Calculated properties

DFT (PBE) gives chromium manganese arsenide (Cr4Mn3As3) in I4/mmm a ρ of 7.31 g cm⁻³, a ΔE vs. competing phases of 111 meV per atom, a cohesive energy of 3.75 eV per atom and a Fermi-level density of states of 0.73 per eV per atom.

r2SCAN+U gives barium lanthanum iron oxide (BaLaFe3O7) in Cmm2 a net magnetization μ₀M with unconstrained spin directions of 0.00 T and a net magnetic moment per magnetic atom with unconstrained spin directions of 0.00 Bohr magnetons.

r2SCAN+rVV10 gives barium lanthanum beryllium silicide (BaLa2Be3Si3) in P-6m2 a heat of formation of -0.50 eV per atom.

DFT (r2SCAN) predicts that iron(II) fluoride (FeF2) in C2/m has a magnetic moment per atom of 0.00 Bohr magnetons per atom. Experimentally, FeF2 (amorphous) has a saturation moment per atom of 1.3 μB (film, approximate; saturated at high field, below 21 K, magnetization).

r2SCAN+U gives nickel orthotitanate (Ni2TiO4) in Fd-3m a maximum on-site magnetic moment of 1.69 Bohr magnetons, a Js of 0.64 T and an E(lowest non-FM order) − E(FM) of 1 meV per magnetic atom.

DFT (r2SCAN) gives V2K9P4F5 in Fmm2 a heat of formation of -1.74 eV per atom.

DFT (r2SCAN) gives the Gd-Y-Pb compound GdYPb in P63/mmc a heat of formation of -0.62 eV per atom.

r2SCAN+rVV10 predicts that beryllium manganese nitride (BeMn2N3) in I-4m2 has a magnetic moment per atom of 0.00 Bohr magnetons per atom.